Calculated properties

ordered HgSn0.5Si0.5As2 (space group I-4, tetragonal) by HSE06 => calculated fundamental gap including spin–orbit effects 0.00 eV
N3V4 (space group I4/mmm, tetragonal) by HSE06 => size of the largest magnetic moment inside any vanadium atomic sphere 1.21 μ_B
AlRh2Y2 (space group C2/c, monoclinic) by r²SCAN => ρλ along the worst axis 45.6 ×10⁻¹⁶ Ω m²
Ag2Fr2Se4Ti (space group C222, orthorhombic) by r2SCAN+rVV10 => a-axis hole mass m_h,a 0.53 m₀, effective mass of holes in the c direction 0.61 m₀
CoPt3Te8 (space group C2/m, monoclinic) by r2SCAN+rVV10 => second-order elastic constant C44 56.1 GPa, second-order elastic constant C55 30.1 GPa, second-order elastic constant C66 28.8 GPa, second-order elastic constant C15 0.8 GPa, second-order elastic constant C25 -16.7 GPa, second-order elastic constant C35 17.1 GPa
PaSc2Os3 (space group P-3m1) by r²SCAN => density of states at the Fermi energy 0.29 per eV per atom
As3GaLa2Pt4 (space group P-4m2, tetragonal) by r²SCAN => electron occupation of the 4p subshell per arsenic atom 3.5, normalized first moment of the occupied As 4p projected density of states about E_F -4.54 eV
triniobium octachloride (Nb3Cl8) (space group R-3m, rhombohedral) by r2SCAN+rVV10 => in-plane (ab) hole effective mass 3.5 m₀, effective mass of holes in the c direction 5.3 m₀
CoMnS2 (space group P-4m2, tetragonal) by r2SCAN+rVV10 => local magnetic moment on Co -2.04 μ_B, local magnetic moment on Mn 3.83 μ_B, local magnetic moment on S -0.04 μ_B
AcBa2O5Tl (space group Cmc21, orthorhombic) by r2SCAN shifted to the HSE06 gap => refractive index in the long-wavelength limit 2.02, high-frequency dielectric constant 4.09, real refractive index (589 nm) 2.12, long-wavelength refractive-index anisotropy 0.021, Δn(589 nm) 0.026, direct absorption onset at α = 1 μm⁻¹ 2.72 eV
MoRu3 (space group Imm2, orthorhombic) by r²SCAN => density of states at the Fermi energy 0.83 per eV per atom
BaOP2Ti2 (space group P4/mmm, tetragonal) by r²SCAN => O NQCC (absolute value) 0.171 MHz, frequency of the uppermost O NQR line 0.050 MHz
B4TiV (space group Immm, orthorhombic) by r²SCAN => CIE 1976 lightness 79, CIELAB red-green coordinate a* 0.00, CIE b* 3, colour coordinate C* (CIELAB) 3
CoFeV6 (space group P4/mmm, tetragonal) by r²SCAN => formation energy -0.07 eV atom⁻¹
KZn2Ge2 (space group I4/mmm) by r²SCAN => formation energy -0.13 eV atom⁻¹
Br6MnV2 (space group C2/m, monoclinic) by r2SCAN+U+rVV10 => average QTAIM charge of Mn 1.35 e, average QTAIM charge of V 1.34 e, average QTAIM charge of Br -0.67 e
Ti3MoIn2 (space group Cmmm) by r²SCAN => Bader volume averaged over Ti sites 12.1 Å³, Bader volume averaged over Mo sites 22.9 Å³, Bader volume averaged over In sites 23.8 Å³
AgCaSrZn (space group F-43m, cubic) by r²SCAN => CIE 1976 lightness 68, CIELAB red-green coordinate a* 13, CIE b* -12, colour coordinate C* (CIELAB) 17
K3ZnB5O10 (space group P21/c) by r²SCAN => hole effective mass m_h* at 12° from the (100) normal 9.2 m₀, hole eff. mass (12° from c) 11 m₀, hole mass along the b-axis 42 m₀
GaNi6Sn (space group P-6m2, hexagonal) by r²SCAN => plasma frequency 2.98 eV, RMS Fermi velocity 2.64 ×10⁵ m/s, ρ_0λ product 16.9 ×10⁻¹⁶ Ω m², minimum unscreened plasma frequency 2.44 eV, maximum plasma frequency 3.83 eV, figure of merit ρλ along the optimal transport axis 9.77 ×10⁻¹⁶ Ω m²
Ca2NiSi (space group R3m, rhombohedral) by r2SCAN+rVV10 => Bader volume averaged over Ca sites 26.3 Å³, Bader volume averaged over Ni sites 23.8 Å³, Bader volume averaged over Si sites 27.7 Å³
CsPS5Zr (space group P-1, triclinic) by r2SCAN+rVV10 => second-order elastic constant C24 2.6 GPa, second-order elastic constant C25 -0.6 GPa, second-order elastic constant C26 -1.1 GPa, second-order elastic constant C34 6.1 GPa, second-order elastic constant C35 1.6 GPa, second-order elastic constant C36 -1.9 GPa
ordered Mg0.125Cd0.875Te (space group F-43m, cubic) by r2SCAN+rVV10 => conduction-band effective mass 0.11 m₀
I5MnRbSr (space group C2/c, monoclinic) by r2SCAN+U+rVV10 => EFG tensor eigenvalue V_zz for Rb 3.53 ×10²¹ V/m², η of the EFG at Rb 0.27, Rb NQCC (absolute value) 11.4 MHz, frequency of the uppermost Rb NQR line 5.77 MHz, EFG tensor eigenvalue V_zz for Sr -4.84 ×10²¹ V/m², η of the EFG at Sr 0.18